DFT results

| crystal | symmetry | theory | result |
|---|---|---|---|
| MoGe | P213 | r2SCAN | r2SCAN-calculated adhesion work of the interface with (0001) sapphire 0.69 J m⁻²; excess energy per unit area of the interface with (0001)-oriented sapphire at the r²SCAN level 2.95 J m⁻²; wetting ratio Wa/Wc on α-Al₂O₃(0001) from the r2SCAN meta-GGA 0.20 |
| Rh3Ir2 | P21/m | r2SCAN | r2SCAN-calculated adhesion work of the interface with (0001) sapphire 1.59 J m⁻² |
| Na3Pd | Fm-3m | r2SCAN | r2SCAN-calculated adhesion work of the interface with (0001) sapphire 1.84 J m⁻² |